Calculated properties

Compound & System & Method & Remark & Result \\
\hline
(CH3)2NNH2(a) → N(CH3)2(a) + NH2(a) on nitrogen-precovered rhodium (111) at 6.0 N nm⁻² & in-plane cell area 1.01 nm² & rev-vdW-DF2 & this method missed its lab check on clean surfaces' barriers; the layer has a lower arrangement that the search missed; the layer rearranges into a higher form than its reference, and a lower one may exist & E_a from the adsorbed reactant 0.72 eV; reverse barrier height, E_b,rev, from products at infinite separation on the surface 1.07 eV; transition-state destabilization relative to the clean surface, both energies referenced to the gas (positive = less stable) 0.30 eV \\
the reaction Al(CH3CH(CH3)O)I2* → AlI2* + CH3CH(CH3)O* on Al-terminated Al3Ti(110) & - & r2SCAN+rVV10//rev-vdW-DF2 & the same calculation in rev-vdW-DF2 missed its lab check & E_a from the adsorbed reactant 0.90 eV; transition-state energy relative to the gas-phase reactant -2.16 eV \\
the reaction SiCl2* → SiCl* + Cl* on Co/Si-terminated CoSi(100) & - & rev-vdW-DF2 & this method missed its lab check; the saddle has no imaginary mode on a rigid slab & E_a from the adsorbed reactant 0.23 eV; transition-state energy relative to the gas-phase reactant -2.19 eV \\
the reaction Ta(N(CH3)2)* → Ta(CH3NCH2)* + H* on N-terminated ε-TaN(10-11) & - & r2SCAN+rVV10//rev-vdW-DF2 & the same calculation in rev-vdW-DF2 missed its lab check; the barrier may be too low, as DFT didn't follow the whole path & E_a from the adsorbed reactant 0.51 eV \\